Calculated properties

With r2SCAN, we obtain for an O atom (bonded to 1 In, 2 Ga and 1 Zn; 2.68 Å from the defect) at an O vacancy holding two H (charge 0; as two H on metals; the missing O was bonded to 2 Ga and 1 Zn; nearest metals Ga at 1.9 Å, Zn at 2.1 Å, Ga at 2.5 Å, Ga at 3.1 Å and Zn at 3.4 Å) in InGaZnO4 in the amorphous phase (remark: such values missed their lab check; a learned potential made the glass) a ¹⁷O quadrupole coupling constant (C_Q) of 3.05 MHz and an EFG asymmetry parameter η of 0.67.